Computed values

Crystal; Space group; Case; Theory; Remark; Surface energy γ [J/m^2]
YHf2GaN; Cmcm; (023) surface; r2SCAN; -; 1.67
cubic La4Ge3(411) surface; I-43d, #220; -; r2SCAN+rVV10; -; 1.23
HfTi2O; Cmmm; (021) surface; r2SCAN; -; 2.12
hexagonal ordered Ta0.25Nb0.75N(10-10) surface; P-6, #174; -; r2SCAN; -; 3.09
tetragonal TaVO4(100) surface; P-42_1m, #113; -; r2SCAN+rVV10; -; 1.59
cubic Lu4Ge3(332) surface; I-43d, #220; -; r2SCAN; -; 1.52
monoclinic Ac2MgZrTe6(10-1) surface; P2_1/c, #14; -; r2SCAN+rVV10; may be polar; 0.67
hexagonal Ca2PtSi3(11-21) surface; P6/mmm, #191; -; r2SCAN; -; 1.15